First-principles data

Within r²SCAN+rVV10, antipolar orthorhombic (Pbca) Hf0.5Zr0.5O2 with Ge on 6.25% of the cation sites (clamped to the polar phase's (111) plane at +3% biaxial strain, in its own lowest orientation, one quasi-random Hf15Zr15Ge2O64 cell) (remark: not checked against measurements) is found to have a calculated band gap (counting any defect levels) of 3.93 eV.
Within r²SCAN on HSE06 geometries, interstitial Ru in elemental silicon-I (charge 0, spin 1, about Td symmetry, nucleus: Si with 4 Si at 2.36 Å, 6.08 Å from the atom with the most spin, mean of 24 alike) is found to have a net spin on the atom (in its Voronoi cell) of 0.004 electrons.
Interstitial N in 4H-carborundum in #186 was studied in r²SCAN with HSE06 band edges (remark: a lower state may be missing; such peaks were too low in GaN), where its emission peak if radiative (electron capture at charge +1) equals 1.70 eV.
the reaction CClI$_3$(g) + e⁻ → CClI$_2$⁺(g) + I(g) + 2e⁻ was studied in CCSD(T)//ωB97X-D3(BJ), where its thermochemical threshold energy at 0 K equals 9.19 eV.